Relaxed structures from a DFT study of interstitial O near the interface of orthorhombic HfO2(100) on amorphous SiO2

They can include metastable forms and reference structures, such as a clean host or a free molecule. Learned potentials proposed many of the starting structures, and made any amorphous part.

A periodic cell (Hf50O175Si37), relaxed in r2SCAN:
262
Lattice="11.2608 0 0 0.0512 11.2991 0 0 0 25.829" pbc="T T T"
O 9.641 7.973 0.007
O 11.149 10.228 0.039
O 6.7 1.081 0.132
O 2.866 6.02 0.132
O 4.93 7.654 0.22
O 9.267 1.891 0.275
O 0.342 6.765 0.31
O 7.236 8.845 0.282
O 4.855 4.139 0.413
O 2.438 10.919 0.38
Hf 2.405 1.836 0.944
Hf 9.077 4.107 0.938
Hf 1.093 4.96 0.949
Hf 3.546 9.303 1.085
Hf 11.253 8.574 1.181
Hf 6.808 10.697 1.248
Hf 5.879 2.788 1.342
Hf 4.613 5.877 1.264
Hf 10.423 0.611 1.431
Hf 8.197 7.374 1.402
O 8.757 10.698 1.749
O 4.229 1.586 1.778
O 10.87 3.676 1.829
O 6.552 6.174 1.861
O 1.856 8.413 1.882
O 0.953 1.082 2.447
O 7.677 3.312 2.404
O 2.023 3.386 2.431
O 5.331 10.043 2.395
O 3.216 5.557 2.635
O 8.864 5.58 2.567
O 4.155 7.875 2.648
O 9.9 7.894 2.55
O 6.472 1.01 2.714
O 11.002 10.185 2.669
O 0.726 6.099 2.936
O 5.299 3.974 3.031
O 7.492 8.603 3.008
O 3.027 10.663 3.011
O 9.771 1.614 3.111
Hf 4.606 0.503 3.595
Hf 0.273 2.834 3.601
Hf 7.038 5.089 3.629
Hf 2.421 7.288 3.602
Hf 9.247 9.651 3.706
Hf 7.926 1.803 4.006
Hf 3.43 4.05 3.997
Hf 10.271 6.273 4.006
Hf 5.642 8.546 3.957
Hf 1.27 10.83 3.968
O 3.488 1.95 4.448
O 10.305 4.211 4.505
O 5.804 6.481 4.468
O 1.258 8.739 4.493
O 8.07 11.044 4.518
O 0.516 1.278 5.01
O 7.279 3.55 5.041
O 9.539 8.069 5.046
O 5.052 10.306 5.009
O 2.749 5.796 5.095
O 1.678 3.53 5.202
O 8.441 5.801 5.194
O 10.682 10.331 5.241
O 6.154 1.284 5.294
O 3.938 8.039 5.253
O 4.658 4.234 5.712
O 0.181 6.498 5.718
O 6.923 8.777 5.69
O 2.463 11.03 5.716
O 9.131 2.01 5.75
Hf 0.085 8.591 6.248
Hf 2.306 1.787 6.254
Hf 9.084 4.066 6.271
Hf 4.568 6.307 6.263
Hf 6.831 10.843 6.263
Hf 10.334 0.623 6.589
Hf 5.848 2.861 6.638
Hf 1.375 5.107 6.636
Hf 8.095 7.39 6.585
Hf 3.647 9.629 6.603
O 10.915 3.938 7.144
O 6.412 6.185 7.094
O 1.923 8.504 7.123
O 4.122 1.717 7.173
O 8.648 10.772 7.152
O 0.846 1.117 7.573
O 9.878 7.918 7.626
O 5.403 10.191 7.633
O 7.63 3.407 7.688
O 3.16 5.627 7.665
O 8.769 5.651 7.813
O 11.008 10.159 7.789
O 6.517 1.139 7.933
O 2.008 3.357 7.896
O 4.273 7.935 7.867
O 0.788 6.224 8.335
O 7.507 8.512 8.346
O 9.761 1.713 8.414
O 5.258 3.918 8.4
O 3.08 10.758 8.381
Hf 4.743 0.624 8.922
Hf 0.21 2.868 8.917
Hf 6.949 5.175 8.878
Hf 2.509 7.394 8.868
Hf 9.198 9.69 8.851
Hf 1.221 10.772 9.119
Hf 10.198 6.396 9.166
Hf 7.922 1.896 9.312
Hf 3.43 3.998 9.32
Hf 5.681 8.654 9.3
O 1.216 8.716 9.639
O 5.717 6.554 9.664
O 10.297 4.321 9.782
O 8.228 11.185 9.937
O 3.539 1.913 9.991
O 0.655 1.22 10.081
O 2.766 5.799 10.207
O 9.568 8.131 10.217
O 5.171 10.435 10.222
O 10.668 10.337 10.321
O 7.31 3.682 10.37
O 8.403 5.937 10.373
O 6.187 1.441 10.592
O 1.629 3.521 10.586
O 3.923 8.169 10.6
O 4.692 4.245 10.998
O 0.029 6.544 10.999
O 6.965 8.875 11.006
O 9.149 2.184 11.11
O 2.159 10.79 11.115
Hf 9.061 4.237 11.44
Hf 4.472 6.326 11.388
Hf 0.134 8.63 11.42
Hf 2.162 1.555 11.482
Hf 9.955 0.394 11.649
Hf 6.703 10.89 11.647
Hf 8.23 7.498 11.817
Hf 1.304 5.296 11.879
Hf 5.939 2.997 12.06
O 6.385 6.284 12.155
O 1.829 8.201 12.284
Hf 3.209 9.604 12.413
O 10.871 4.019 12.475
O 0.28 1.484 12.581
O 8.438 11.031 12.56
O 3.126 5.724 12.766
O 3.39 0.725 12.947
O 9.865 8.16 12.858
O 10.961 10.287 12.904
O 8.799 5.725 12.952
O 6.03 1.183 13.069
O 5.177 10.233 13.101
O 1.941 3.239 13.198
O 7.558 3.665 13.193
O 4.694 7.547 13.285
Si 0.316 2.885 13.363
O 4.538 3.285 13.503
Si 6.232 7 13.644
O 7.336 8.111 13.61
O 0.996 5.901 13.743
Si 4.774 0.411 13.773
Si 10.247 9.291 13.992
Si 7.938 4.983 14.133
Si 3.19 3.492 14.34
O 2.617 9.679 14.321
Si 2.484 6.231 14.395
O 3.881 7.331 14.507
O 6.565 5.764 14.636
O 11.041 2.758 14.825
O 0.181 8.778 14.909
O 9.064 9.636 15.048
O 2.984 4.852 15.142
O 4.738 0.615 15.392
O 2.854 2.312 15.412
Si 1.732 8.825 15.389
O 8.847 4.891 15.454
O 2.059 7.262 15.647
O 0.328 0.347 15.94
Si 11.049 1.846 16.153
Si 4.067 1.785 16.338
O 9.392 7.373 16.386
O 9.49 1.697 16.534
O 5.052 3.083 16.503
Si 9.061 8.967 16.541
Si 9.414 5.789 16.703
O 1.645 9.581 16.845
O 10.832 5.129 17.12
O 0.599 2.714 17.249
Si 0.393 10.547 17.16
O 7.618 9.147 17.314
O 7.472 3.063 17.36
O 10.238 9.746 17.36
Si 5.993 3.541 17.738
O 3.608 1.385 17.852
Si 8.725 2.205 17.852
O 8.554 5.549 18.031
Si 11.109 3.864 18.106
O 6.017 5.119 18.127
O 0.522 0.168 18.491
O 8.218 0.911 18.654
O 9.758 3.142 18.688
Si 6.975 8.9 18.806
Si 7.272 5.794 18.943
O 5.513 2.703 19.031
O 5.377 9.057 19.148
O 7.227 7.368 19.196
Si 4.184 1.837 19.325
O 0.758 4.31 19.337
O 1.311 6.905 19.668
O 7.724 9.909 19.818
O 0.642 9.404 19.916
Si 8.401 0.031 19.986
Si 0.257 10.953 19.989
O 4.621 0.522 20.129
O 3.256 2.677 20.379
O 7.452 5.082 20.379
Si 1.2 5.446 20.361
O 9.978 11.087 20.36
Si 1.541 8.252 20.538
O 3.084 8.728 20.503
Si 4.692 8.796 20.614
O 2.658 5.136 20.952
O 1.006 0.484 21.102
O 7.801 0.882 21.193
O 5.09 4.343 21.177
O 5.229 7.442 21.326
Si 3.575 3.914 21.419
O 0.183 5.534 21.625
Si 4.662 0.185 21.718
Si 6.587 4.629 21.663
O 5.123 9.932 21.699
O 0.947 8.001 22.034
O 7.246 3.283 22.24
O 3.237 0.377 22.392
Si 7.177 1.689 22.401
Si 1.675 0.668 22.543
O 5.661 1.15 22.549
O 6.5 5.766 22.818
Si 0.415 6.652 22.781
Si 5.477 7.023 22.872
O 3.398 3.678 23.02
O 1.407 2.15 23.138
O 4.088 6.705 23.622
O 1.182 10.895 23.643
O 8.056 1.392 23.738
O 10.325 6.753 23.653
O 6.191 8.214 23.735
O 1.604 6.272 23.793
Si 2.532 2.852 24.115
Si 2.814 6.974 24.621
O 3.327 1.737 24.951
O 2.649 8.498 25.138
Si 7.898 1.917 25.233
Si 10.14 6.426 25.243
Si 5.869 8.683 25.228
Si 1.132 11.07 25.231
O 1.885 3.578 25.476
O 10.64 4.779 25.496
O 7.414 3.419 25.596
O 5.198 10.109 25.607
O 0.583 1.241 25.756
O 8.596 5.88 25.796

A periodic cell (Hf50O175Si37, charge +1, net moment 1 μB), relaxed in r2SCAN:
262
Lattice="11.2608 0 0 0.0512 11.2991 0 0 0 25.829" pbc="T T T"
O 11.135 10.231 0.037
O 6.704 1.103 0.137
O 2.826 6.009 0.058
O 4.714 7.773 0.199
O 9.265 1.923 0.298
O 0.337 6.76 0.296
O 7.144 8.83 0.287
O 2.433 10.851 0.344
O 4.847 4.212 0.438
Hf 2.405 1.853 0.971
Hf 9.057 4.128 0.952
Hf 1.056 4.947 0.973
Hf 4.582 5.976 1.244
Hf 11.267 8.574 1.18
Hf 5.864 2.834 1.345
Hf 3.634 9.512 1.345
Hf 6.829 10.733 1.255
Hf 10.428 0.627 1.434
Hf 8.189 7.402 1.394
O 8.764 10.708 1.727
O 4.232 1.599 1.799
O 10.853 3.692 1.849
O 1.937 8.425 1.755
O 6.511 6.233 1.85
O 7.667 3.345 2.412
O 2.008 3.41 2.442
O 0.965 1.093 2.457
O 9.899 7.917 2.541
O 5.366 10.101 2.458
O 3.204 5.59 2.6
O 8.834 5.617 2.567
O 6.487 1.049 2.714
O 4.184 7.91 2.69
O 11.01 10.201 2.659
O 0.716 6.141 2.917
O 7.498 8.633 3.006
O 3.051 10.689 3.02
O 9.771 1.622 3.116
O 5.297 3.979 3.057
Hf 0.261 2.855 3.626
Hf 7.025 5.114 3.638
Hf 2.425 7.311 3.609
Hf 4.667 0.582 3.666
Hf 9.248 9.676 3.705
Hf 7.934 1.837 4.02
Hf 3.429 4.08 3.999
Hf 10.261 6.3 4.01
Hf 5.674 8.568 4.006
Hf 1.251 10.866 3.993
O 3.479 1.986 4.45
O 1.238 8.76 4.44
O 10.299 4.24 4.505
O 5.817 6.513 4.495
O 8.061 11.069 4.518
O 0.501 1.304 5.017
O 9.53 8.097 5.04
O 5.052 10.338 5.029
O 7.271 3.586 5.051
O 2.743 5.822 5.074
O 1.675 3.545 5.206
O 8.437 5.826 5.202
O 3.913 8.071 5.222
O 10.686 10.361 5.231
O 6.137 1.323 5.288
O 4.644 4.26 5.722
O 0.181 6.527 5.708
O 6.924 8.806 5.706
O 2.466 11.054 5.7
O 9.111 2.038 5.758
Hf 0.063 8.622 6.243
Hf 2.307 1.806 6.279
Hf 9.055 4.096 6.296
Hf 4.556 6.353 6.272
Hf 6.827 10.88 6.291
Hf 10.315 0.651 6.609
Hf 1.347 5.104 6.624
Hf 8.09 7.407 6.602
Hf 3.662 9.646 6.609
Hf 5.832 2.907 6.666
O 10.901 3.945 7.129
O 6.397 6.21 7.132
O 1.907 8.539 7.086
O 4.129 1.747 7.162
O 8.638 10.794 7.162
O 0.834 1.138 7.565
O 9.878 7.94 7.618
O 5.401 10.21 7.64
O 7.606 3.454 7.716
O 3.126 5.636 7.656
O 8.751 5.68 7.83
O 4.292 7.911 7.764
O 10.988 10.193 7.786
O 6.51 1.172 7.941
O 2.007 3.382 7.917
O 0.754 6.191 8.333
O 7.506 8.524 8.338
O 9.749 1.752 8.405
O 5.234 3.968 8.436
O 3.072 10.814 8.356
Hf 2.451 7.375 8.781
Hf 4.734 0.652 8.932
Hf 0.197 2.896 8.914
Hf 6.904 5.236 8.93
Hf 9.194 9.712 8.881
Hf 1.219 10.789 9.118
Hf 10.168 6.432 9.179
Hf 7.913 1.927 9.339
Hf 5.716 8.662 9.337
Hf 3.42 4.084 9.367
O 1.113 8.704 9.576
O 10.309 4.354 9.803
O 5.638 6.6 9.78
O 3.546 1.967 9.983
O 3.663 8.568 10.049
O 8.248 11.222 9.951
O 0.679 1.267 10.057
O 9.563 8.154 10.22
O 5.265 10.489 10.204
O 2.819 5.916 10.286
O 10.673 10.378 10.333
O 7.293 3.716 10.394
O 8.393 5.962 10.383
O 6.204 1.479 10.637
O 1.632 3.582 10.594
O 11.279 6.569 11.008
O 7.05 8.914 10.992
O 9.149 2.198 11.102
O 4.659 4.236 11.088
O 2.168 10.856 11.097
O 4.307 8.312 11.317
Hf 0.138 8.665 11.405
Hf 2.181 1.587 11.467
Hf 9.049 4.251 11.453
Hf 9.948 0.41 11.671
Hf 4.523 6.25 11.669
Hf 6.721 10.902 11.673
Hf 1.205 5.268 11.846
Hf 8.223 7.5 11.879
Hf 5.977 3.013 12.109
O 6.465 6.177 12.247
O 1.829 8.316 12.301
O 10.859 3.938 12.473
Hf 3.194 9.736 12.492
O 0.307 1.45 12.564
O 8.449 11.055 12.598
O 2.931 5.762 12.843
O 3.435 0.76 12.95
O 9.896 8.156 12.86
O 10.981 10.291 12.928
O 8.891 5.715 12.97
O 6.068 1.221 13.116
O 5.208 10.266 13.131
O 1.942 3.194 13.224
O 7.628 3.659 13.209
Si 0.317 2.827 13.383
O 4.551 3.331 13.562
O 4.693 7.282 13.564
O 7.337 8.089 13.624
Si 4.817 0.44 13.804
O 0.766 5.782 13.797
Si 6.23 6.958 13.752
Si 10.325 9.251 14.006
Si 8.044 4.969 14.161
Si 3.181 3.435 14.373
Si 2.244 6.052 14.362
O 2.7 9.825 14.395
O 6.731 5.753 14.741
O 11.046 2.617 14.839
O 0.299 8.678 14.856
O 9.176 9.592 15.094
O 2.888 4.8 15.17
O 2.467 7.336 15.286
Si 1.845 8.827 15.313
O 4.787 0.627 15.423
O 2.863 2.26 15.446
O 8.992 4.808 15.452
O 0.392 0.221 15.999
Si 11.065 1.71 16.175
Si 4.099 1.78 16.371
O 9.484 7.311 16.375
O 5.039 3.112 16.514
O 9.508 1.547 16.57
Si 9.15 8.897 16.573
Si 9.499 5.729 16.702
O 1.722 9.396 16.84
O 10.918 5.071 17.132
Si 0.507 10.402 17.199
O 0.608 2.593 17.262
O 7.493 3.054 17.278
O 7.708 9.094 17.337
O 10.342 9.63 17.415
Si 6.032 3.559 17.711
Si 8.707 2.165 17.823
O 3.666 1.376 17.886
O 8.626 5.526 18.032
Si 11.139 3.774 18.092
O 6.082 5.136 18.098
O 0.81 11.251 18.544
O 9.758 3.095 18.65
O 8.096 0.943 18.667
Si 7.039 8.873 18.821
Si 7.338 5.778 18.935
O 5.565 2.744 19.029
O 5.431 9.032 19.13
O 7.296 7.346 19.234
Si 4.257 1.852 19.342
O 0.81 4.214 19.31
O 1.313 6.858 19.66
O 7.762 9.903 19.834
Si 8.402 0.049 19.967
Si 0.301 10.889 20.031
O 4.718 0.546 20.148
O 0.551 9.317 20.203
O 10.013 11.175 20.195
Si 1.167 5.383 20.325
O 3.314 2.673 20.398
O 7.481 5.037 20.363
O 3.092 8.704 20.425
Si 1.578 8.163 20.592
Si 4.702 8.781 20.573
O 2.582 5.083 21.026
O 0.998 0.487 21.128
O 7.869 0.852 21.238
O 5.073 4.426 21.182
O 5.225 7.429 21.302
Si 3.585 3.909 21.443
O 0.046 5.477 21.507
Si 6.596 4.629 21.645
Si 4.691 0.17 21.724
O 5.098 9.904 21.681
O 1.171 7.764 22.128
O 7.195 3.261 22.231
O 3.259 0.383 22.381
Si 7.2 1.668 22.416
Si 1.697 0.669 22.55
O 5.708 1.076 22.596
Si 0.397 6.455 22.745
O 6.554 5.789 22.794
Si 5.476 6.996 22.836
O 3.462 3.631 23.048
O 1.43 2.145 23.163
O 4.068 6.547 23.514
O 10.353 6.715 23.648
O 1.208 10.885 23.648
O 1.545 5.807 23.697
O 8.091 1.426 23.756
O 6.049 8.215 23.762
Si 2.558 2.838 24.139
Si 2.731 6.646 24.404
O 2.306 8.218 24.761
O 3.341 1.724 24.99
Si 7.903 1.944 25.246
Si 10.134 6.43 25.243
Si 5.757 8.728 25.249
Si 1.119 11.069 25.232
O 1.904 3.566 25.51
O 10.621 4.775 25.513
O 7.401 3.442 25.608
O 5.152 10.178 25.675
O 0.595 1.24 25.77
O 8.587 5.899 25.796
O 9.641 7.989 25.826

A periodic cell (Hf50O175Si37, charge +1, net moment 1 μB), relaxed in r2SCAN:
262
Lattice="11.2608 0 0 0.0512 11.2991 0 0 0 25.829" pbc="T T T"
O 9.633 7.981 0.015
O 11.152 10.23 0.034
O 6.693 1.082 0.141
O 2.865 6.015 0.176
O 4.931 7.64 0.226
O 9.259 1.905 0.307
O 0.325 6.761 0.339
O 7.228 8.844 0.281
O 4.843 4.134 0.429
O 2.437 10.912 0.398
Hf 2.401 1.837 0.945
Hf 9.066 4.114 0.948
Hf 1.081 4.948 0.932
Hf 3.539 9.285 1.074
Hf 11.242 8.581 1.187
Hf 6.795 10.693 1.248
Hf 4.612 5.87 1.287
Hf 10.42 0.612 1.431
Hf 5.873 2.787 1.353
Hf 8.189 7.382 1.409
O 4.218 1.591 1.795
O 10.86 3.684 1.839
O 8.746 10.698 1.756
O 6.548 6.179 1.88
O 1.845 8.42 1.894
O 7.668 3.32 2.422
O 2.016 3.396 2.432
O 5.32 10.055 2.411
O 0.943 1.091 2.455
O 8.855 5.586 2.58
O 9.888 7.903 2.56
O 6.464 1.015 2.723
O 3.223 5.57 2.672
O 4.148 7.884 2.652
O 10.993 10.191 2.675
O 5.289 3.98 3.046
O 0.719 6.103 2.959
O 7.475 8.61 3.02
O 3.016 10.671 3.042
O 9.761 1.612 3.123
Hf 4.593 0.511 3.6
Hf 0.259 2.84 3.602
Hf 7.026 5.095 3.638
Hf 2.407 7.297 3.605
Hf 9.23 9.662 3.704
Hf 7.914 1.809 4.007
Hf 3.413 4.056 4.009
Hf 10.262 6.279 4.007
Hf 5.623 8.556 3.964
Hf 1.257 10.835 3.975
O 3.473 1.953 4.471
O 10.287 4.214 4.517
O 5.793 6.493 4.491
O 1.236 8.743 4.509
O 8.047 11.048 4.534
O 0.5 1.285 5.026
O 5.033 10.317 5.041
O 7.261 3.555 5.056
O 2.727 5.805 5.117
O 9.516 8.077 5.054
O 1.658 3.536 5.212
O 8.421 5.806 5.211
O 10.658 10.339 5.248
O 6.132 1.296 5.303
O 3.912 8.05 5.256
O 4.637 4.242 5.731
O 0.152 6.506 5.737
O 6.895 8.787 5.715
O 2.439 11.034 5.738
O 9.109 2.015 5.762
Hf 0.058 8.599 6.248
Hf 2.29 1.793 6.258
Hf 9.063 4.07 6.269
Hf 4.545 6.32 6.263
Hf 6.807 10.856 6.266
Hf 10.312 0.626 6.587
Hf 5.83 2.87 6.643
Hf 1.35 5.113 6.637
Hf 8.072 7.394 6.581
Hf 3.633 9.636 6.613
O 6.385 6.197 7.128
O 1.9 8.52 7.143
O 4.101 1.73 7.204
O 10.885 3.946 7.157
O 8.622 10.78 7.157
O 0.822 1.128 7.593
O 9.843 7.93 7.636
O 7.606 3.422 7.709
O 3.133 5.637 7.68
O 5.395 10.2 7.7
O 8.75 5.658 7.833
O 10.979 10.162 7.8
O 6.482 1.153 7.937
O 1.976 3.369 7.903
O 4.27 7.929 7.86
O 0.752 6.24 8.345
O 9.725 1.723 8.416
O 5.244 3.952 8.421
O 7.477 8.506 8.366
O 3.059 10.769 8.374
Hf 9.154 9.697 8.845
Hf 4.713 0.632 8.941
Hf 0.172 2.878 8.911
Hf 6.934 5.191 8.883
Hf 2.477 7.402 8.851
Hf 1.197 10.815 9.106
Hf 10.167 6.415 9.172
Hf 7.885 1.901 9.307
Hf 3.415 4.013 9.305
Hf 5.66 8.677 9.307
O 1.199 8.742 9.681
O 10.31 4.357 9.817
O 5.73 6.595 9.751
O 3.495 1.94 9.947
O 8.131 11.171 9.907
O 0.572 1.241 10.114
O 2.73 5.798 10.225
O 9.54 8.137 10.231
O 10.618 10.363 10.323
O 7.279 3.693 10.392
O 8.367 5.939 10.398
O 5.018 10.428 10.361
O 3.818 8.175 10.483
O 6.139 1.458 10.596
O 1.597 3.52 10.582
O 4.621 4.244 11.036
O 0.068 6.597 11.014
O 6.923 8.9 11.028
O 2.195 10.872 11.015
O 9.12 2.174 11.091
Hf 4.45 6.343 11.395
Hf 0.051 8.694 11.393
Hf 2.16 1.579 11.464
Hf 9.037 4.23 11.451
Hf 10.003 0.447 11.668
Hf 6.746 10.947 11.653
Hf 1.232 5.232 11.805
Hf 8.15 7.483 11.85
Hf 5.954 3.068 12.088
Hf 3.493 9.681 12.089
O 1.859 8.412 12.315
O 6.257 6.119 12.365
O 10.846 3.934 12.461
O 0.312 1.452 12.644
O 8.474 11.057 12.559
O 2.988 5.848 12.795
O 4.513 7.906 12.797
O 9.814 8.17 12.826
O 3.487 0.825 12.865
O 8.834 5.719 12.947
O 10.96 10.268 12.903
O 6.109 1.274 13.087
O 5.252 10.335 13.132
O 1.945 3.24 13.204
O 7.645 3.64 13.217
Si 0.322 2.866 13.409
O 4.558 3.349 13.555
O 7.342 8.025 13.627
O 0.79 5.772 13.737
Si 4.832 0.511 13.759
Si 6.271 6.884 13.846
Si 10.246 9.255 13.979
O 2.578 9.726 13.964
Si 8.085 4.931 14.179
O 4.755 7.444 14.168
Si 2.26 6.071 14.299
Si 3.186 3.466 14.355
O 6.779 5.693 14.821
O 0.237 8.653 14.784
O 11.071 2.741 14.88
O 2.915 4.846 15.129
Si 1.804 8.848 15.104
O 9.138 9.603 15.096
O 2.414 7.367 15.215
O 4.761 0.678 15.377
O 2.839 2.302 15.428
O 9.085 4.829 15.433
O 0.382 0.331 15.938
Si 11.047 1.801 16.195
Si 4.081 1.82 16.351
O 9.528 7.333 16.384
O 5.003 3.165 16.499
O 9.488 1.61 16.568
Si 9.206 8.92 16.589
O 1.834 9.563 16.563
Si 9.521 5.751 16.717
Si 0.601 10.477 17.09
O 7.459 3.107 17.235
O 10.919 5.105 17.218
O 0.573 2.632 17.333
O 10.464 9.657 17.328
O 7.791 9.117 17.395
Si 6.001 3.602 17.702
Si 8.654 2.21 17.814
O 3.656 1.385 17.853
O 8.574 5.548 17.988
O 6.05 5.17 18.126
Si 11.097 3.802 18.181
O 0.974 11.253 18.459
O 8.009 0.994 18.647
O 9.69 3.129 18.673
Si 7.083 8.892 18.869
O 5.551 2.746 18.995
Si 7.328 5.798 18.951
O 5.466 9.018 19.149
Si 4.25 1.847 19.317
O 7.345 7.364 19.279
O 0.723 4.207 19.439
O 1.269 6.839 19.684
Si 8.441 0.1 19.92
O 7.792 9.95 19.864
Si 0.358 10.903 19.917
O 10.074 11.265 19.933
O 0.535 9.318 20.041
O 4.719 0.532 20.102
O 3.301 2.66 20.37
O 7.488 5.037 20.365
Si 1.186 5.388 20.407
O 3.077 8.693 20.37
Si 1.544 8.19 20.545
Si 4.685 8.755 20.571
O 2.664 5.106 20.963
O 1.008 0.422 21.105
O 8.037 0.888 21.247
O 5.111 4.335 21.172
O 5.185 7.405 21.321
Si 3.601 3.893 21.419
Si 4.705 0.164 21.684
Si 6.613 4.609 21.654
O 0.188 5.487 21.682
O 5.072 9.891 21.666
O 1.083 7.915 22.081
O 7.26 3.258 22.237
O 3.283 0.427 22.347
Si 7.266 1.662 22.397
Si 1.71 0.652 22.527
O 5.773 1.057 22.504
O 6.518 5.76 22.797
Si 0.452 6.608 22.825
Si 5.468 6.998 22.866
O 3.427 3.648 23.02
O 1.419 2.133 23.121
O 4.092 6.663 23.638
O 1.246 10.884 23.648
O 10.351 6.773 23.671
O 6.17 8.201 23.728
O 8.097 1.397 23.769
O 1.607 6.194 23.863
Si 2.537 2.836 24.107
Si 2.825 6.941 24.643
O 3.322 1.723 24.957
O 2.65 8.472 25.143
Si 5.863 8.67 25.224
Si 1.142 11.068 25.231
Si 7.897 1.922 25.253
Si 10.133 6.434 25.253
O 1.882 3.571 25.465
O 10.626 4.778 25.497
O 7.405 3.422 25.614
O 5.189 10.096 25.611
O 0.583 1.237 25.757
O 8.589 5.888 25.807
